First-principles data

r2SCAN ΔSCF on r2SCAN+rVV10 geometries gives an Al atom (bonded to C, and to 2 O of the surface) of intact adsorbed AlMe on hydroxylated α-Al2O3(0001) surface with 15.3 bridging OH groups per nm² (θ = 0.73 nm⁻²) (remark: its lab check passed, but had no case like this; at best metastable, as a reacted form is lower; a bond of the surface opens) a core-level Al 2p3/2 binding-energy shift (relative to the substrate's own line) of -1.48 eV, an initial-state part of the Al 2p3/2 shift (relative to the substrate's own line) of -1.04 eV and a final-state (screening) part of the Al 2p3/2 shift (relative to the substrate's own line) of -0.44 eV. RPBE ΔSCF on r2SCAN+rVV10 geometries predicts that a surface Al atom (bonded to 6 Ru and 4 Al, and to C of the adsorbate; level with the adsorbate-free surface's top heavy atom) beside reacted ZnMe2 (split into CH3Zn (on Ru) and CH3 (on Al and Ru)) on bare RuAl(110) surface (θ = 1.00 nm⁻²) (remark: its lab check passed, but had no case like this; other products may be lower) has a core-level Al 2p3/2 binding-energy shift (relative to the substrate's own line) of 0.66 eV. r2SCAN ΔSCF on r2SCAN+rVV10 geometries predicts that a surface Al atom (bonded to 6 Ni and 2 Al, and to Cl of the adsorbate; 0.2 Å above the adsorbate-free surface's top heavy atom; one of 2 alike) beside intact adsorbed MoO2Cl2 on bare NiAl(110) (coverage 1.08 per nm²) (remark: its lab check passed, but had no case like this) has a core-level Al 2p3/2 binding-energy shift (relative to the substrate's own line) of 0.45 eV, an initial-state part of the Al 2p3/2 shift (relative to the substrate's own line) of 0.55 eV and a final-state (screening) part of the Al 2p3/2 shift (relative to the substrate's own line) of -0.10 eV. r2SCAN ΔSCF on r2SCAN+rVV10 geometries predicts that a surface Al atom (bonded to 3 N, and to C of the adsorbate; 0.1 Å below the adsorbate-free surface's top heavy atom) beside intact adsorbed CO on bare AlN(10-10) surface (θ = 1.08 nm⁻²) (remark: its lab check passed, but had no case like this) has a core-level Al 2p3/2 binding-energy shift (relative to the substrate's own line) of 0.58 eV, an initial-state part of the Al 2p3/2 shift (relative to the substrate's own line) of 0.38 eV and a final-state (screening) part of the Al 2p3/2 shift (relative to the substrate's own line) of 0.20 eV.